We ran r2SCAN+rVV10 on the reaction N-H* + HfCl4 → N-HfCl3* + HCl at a full inhibitor layer of aniline (bound by aniline + NH2* → C6H6N* + NH3; 3.8 per nm²), less one molecule per cell, on aminated m-HfO2(001) (3.8 μ-NH2 and 3.8 μ-OH per nm²) (supercell area of 1.06 nm²) (remark: the slab has a lower form) and found that its d(H–Cl) of the reacting pair at the TS is 1.40 Å, its d(Hf–N) of the reacting pair at the TS is 2.07 Å, its d(N–H) of the reacting pair at the TS is 1.64 Å and its d(Hf–Cl) of the reacting pair at the TS is 3.44 Å.
When H2 adsorbed on TiN(111) covered by a full O layer sitting where the next N layer would be, one-third H-terminated, with the O-MoOCl3* formed by O-H* + MoOCl4 → O-MoOCl3* + HCl (supercell area of 0.93 nm²) is calculated with rev-vdW-DF2//r2SCAN+rVV10 (remark: not checked against measurements; the precursor's own reaction is doubtful), the adsorption energy for molecular (undissociated) adsorption, negative if favorable is -0.08 eV.